Calculated properties

When Ni$_{2}$FeS$_{3}$ (#189) is calculated with DFT (r2SCAN), the bulk modulus B$_{0}$ is 105 GPa. When 1T-tantalum diselenide is calculated with r²SCAN+rVV10, harmonic, the lowest Γ-point optical phonon frequency (r2SCAN, negative if imaginary) is 153 cm⁻¹, the ω$_{max}$(Γ) (r2SCAN, no LO-TO splitting) is 268 cm⁻¹, the r2SCAN frequency of the softest cell-doubling mode (imaginary shown as negative) is 22 cm⁻¹, the wavenumber of the largest-magnitude imaginary phonon at the r2SCAN level including dispersion interactions (negative by convention, 0 if none) is -66 cm⁻¹ and the highest frequency in the r²SCAN phonon dispersion is 273 cm⁻¹.